Simulation summary

Compound; Space group; System; Method; Remark; Magnetic moment per atom [μB per atom]
Sc2Ni6Si; -; (0001) film, about 11 Å thick (on the ordered crystal's own axes), with Fe for the outermost Ni; r²SCAN; -; 0.79
Ni₅Sn; Cmmm; -; HSE06; doubtful; 0.57
Hf₂NiAg₃ (110) surface; P4mm; d_slab = 9.7 Å; AM05; -; 0.00
Co₄Pt₃ (100) surface; I4/mmm; d_slab = 6.6 Å; GGA-PBEsol; -; 1.20